Computed values

r2SCAN gives ScGaO3 (#194) a ΔH_f of -2.7 eV per atom.
r2SCAN predicts that Au9AlSn2 (#123) has a ΔH_f of 0.0 eV per atom.
PBEsol predicts that Fe5Pb (#123) has a ΔH_f of 0.3 eV per atom.
LDA gives cadmium stannate (#70) (remark: doubtful: it includes the strain energy of another functional's geometry) a ΔH_f of -1.4 eV per atom.
SevenNet-l3i5+D3(BJ) (machine-learned potential) gives C6H11NO5 (P1) a ΔH_f of -0.6 eV per atom.
RPA@r2SCAN gives VCuSn2 (#123) (remark: not the ground state; doubtful: it includes the strain energy of another functional's geometry) a ΔH_f of 0.1 eV per atom.
SG4 gives Hg3Cd2Te5 (#166) (remark: doubtful: it includes the strain energy of another functional's geometry) a ΔH_f of -0.1 eV per atom.
PBEsol predicts that Cs2Tl3I2Br3 (#12) has a ΔH_f of -1.2 eV per atom.